First-principles data

At the r2SCAN+U with independent particles and r2SCAN+U's gap, at 700 nm level, mullite-type Bi₂Fe₄O₉ (gap: own, wavelength: 700, thickness: 200) shows a real part of the refractive index at 700 nm (provided the direct gap exceeds the photon energy) of 2.42 and a birefringence Δn at 700 nm for a photon energy below the direct gap of 0.068.

According to GLLB-SC, orthorhombic AuAsS (space group Pca2₁) has a calculated minimum direct gap minus fundamental gap from GLLB-SC of 0.29 eV.